Computed values

N substituting for P (site 7 of 7) in In5Al3P7Sb (space group Pm) (1 in 14) was studied in DFT (r2SCAN), where its lattice constant a equals 7.077 Å, its lattice constant b equals 4.080 Å, its lattice constant c equals 13.46 Å, its mean distance from the doped site to its 4 nearest neighbours equals 2.218 Å and its change in volume per atom equals -3.027 %. The (001) surface of Y2Te3 (space group Fddd) (19.3 Å film) was studied in r²SCAN+SOC (remark: doubtful: it includes the strain energy of another functional's geometry), where its surface energy equals 0.4 J/m². In substituting for Mg in Mg2YPd5 (space group I4/mmm) (1 in 8) was studied in HSEsol, where its density of states within about 0.4 eV of the Fermi level equals 0.265 states/eV per atom. VTa₃NbC₅ (space group R3m, no. 160) was studied in N12, where its density of states within about 0.4 eV of the Fermi level equals 0.398 states/eV per atom. Within MS1, Ga substituting for Sn in a sheet of HfMoSn2Se8 (1 in 6) (remark: doubtful: the cells may differ in a second way, such as a distortion that only some of them made, so their differences needn't come from the stated change) is found to have a density of states within about 0.4 eV of the Fermi level of 0.365 states/eV per atom. A 2D sheet of CaMnCl₆ (space group C2, no. 5) (2 monolayers) was studied in rVV10, where its cleavage energy equals 0.2 J/m². Within MACE-MPA-0 (machine-learned potential), a Mg(Ti) center (site 2 of 3) in Ti₄Mo₃Al₉ (space group P4/mmm, no. 123) (substituted fraction x = 1/8) is found to have a substitution energy of 0.7 eV. Within DFT (r2SCAN), Ru substituting for Ta in Ta2VO6 (space group P42/mnm) (1 in 8) (remark: not the ground state) is found to have a net spin moment of the cell of 9 μB and a largest spin moment on one atom of 1.914 μB.